An O atom (neighbours Ga at 1.81 Å (which has 4 O), Zn at 1.98 Å (4 O), In at 2.14 Å (5 O); 3.23 Å from the defect) at an O vacancy holding one H (charge -1; as H on metal; the missing O was bonded to 2 In and 1 Ga; nearest metals Ga at 1.6 Å, In at 2.3 Å, Ga at 3.3 Å, In at 3.6 Å and In at 3.7 Å) in low-density a-InGaZnO$_{4}$ (ρ = 4.75 g/cm³) was studied in HSE06 on r2SCAN geometries (remark: such values missed their lab check; a learned potential made the glass; metals trap two of the electrons, and in HSE06 such forms are almost never as stable as charge +1; the sign means little, as η is near 1), where its quadrupole coupling C_Q of ¹⁷O equals 4.95 MHz and its field-gradient asymmetry η equals 0.96.